Ba (Im-3m): theory against experiment

Poisson's ratio: calculated: HSE06 0.235; GGA-PBE 0.233; LDA 0.233; PET-OMat-S (machine-learned potential) 0.299; vdW-DF-cx 0.223; PBE0 0.256; HSE06+D3 0.21; optB86b-vdW 0.233; r2SCAN+D4 0.21; optB88-vdW 0.23; SCAN 0.218; r²SCAN 0.213; BEEF-vdW 0.233; GGA-PBEsol 0.221 | lab: 0.28 (bcc, polycrystal, derived from measured elastic moduli); 0.276 (bcc (A2))
Cohesive energy: calculated: r²SCAN 2.04 eV/atom; r2SCAN+rVV10 2.23 eV/atom | lab: 180 kJ/mol, or 1.87 eV per atom (sublimation enthalpy); 42.5 kcal/mol, or 1.84 eV per atom (bcc, heat of sublimation); 179.1 kJ/mol, or 1.856 eV per atom (enthalpy of atomisation at 298 K); 179.5 kJ/mol, or 1.86 eV per atom
C12: calculated: r²SCAN 6.38 GPa; HSE06 7.1 GPa; rev-vdW-DF2 7.7 GPa; r2SCAN+rVV10 6.5 GPa; HSE06+D3 7 GPa; GGA-PBE 7.28 GPa; vdW-DF3-opt2 8 GPa; SCAN 6.4 GPa; r2SCAN+D4 6.4 GPa; PBE0 7.7 GPa; GGA-PBEsol 7.5 GPa; revTPSS 7 GPa; LDA 8.5 GPa; MACE-MPA-0 (machine-learned potential) 10.16 GPa | lab: 8 GPa (single crystal)